* rutile-based superlattice of TiO2 and HfO2 layered parallel to the (100) plane, 1 and 1 cation planes in turn, stress-free, space group Cmm2, the ideal rutile cell's axes, single domain at 0 K and fixed strain: DFT-LDA (remark: the same calculation in r2SCAN+rVV10 missed its lab check; the cell is polar, so this may be a frozen ferroelectric's response; undoped rutile TiO2 comes out much too soft) lowest principal static permittivity 33.2, middle principal static permittivity 36.4, highest principal static permittivity 38.8